| Compound | System | Method | Remark | Result |
|---|---|---|---|---|
| half-monolayer (2×1) phase of O in triply coordinated sites on Mo(110) | surface Mo atom (bonded to O and 10 Mo, and to O of the adsorbate; 1.1 Å below the adsorbate-free surface's top heavy atom) beside intact adsorbed MeSO3H, adsorbate coverage of 0.89 per nm² | r2SCAN on r2SCAN+rVV10 geometries | at best metastable, as a reacted form is lower | Bader charge on Mo in the ground state 0.54 e; q_Bader(Mo) with the core hole (hole charge included) 0.11 e |
| pristine (101) facet of anatase TiO2 | Mo atom (in Cl3MoO; bonded to O and 3 Cl, and to O of the surface) of reacted MoOCl4 (split into Cl3MoO (on O and Ti) and Cl (on Ti)), adsorbate coverage of 0.86 per nm² | r2SCAN on r2SCAN+rVV10 geometries | other products may be lower; less sure, as electrons probably drifted into a level that the hole pulls down | q_Bader(Mo) with the core hole (hole charge included) 2.12 e; number of electrons gained by the adsorbate on core-hole formation from Bader analysis, which overestimates the charge transfer 0.48 |